{"compound": "the reaction Al(CH3)2* + MoO2Cl2* → Al(CH3)2Cl* + MoO2Cl* on Mo(111)", "method": "harmonic transition-state theory on r2SCAN+rVV10//rev-vdW-DF2", "remark": "the same calculation in rev-vdW-DF2 missed its lab check on barriers; a lower minimum lies just before the saddle", "log10 of the forward rate coefficient in s⁻¹ per surface site at 200 °C, for unit coverages of the reactants": 13.0, "log10 of the forward rate coefficient in s⁻¹ per surface site at 300 °C, for unit coverages of the reactants": 12.8, "log10 of the forward rate coefficient in s⁻¹ per surface site at 400 °C, for unit coverages of the reactants": 12.8}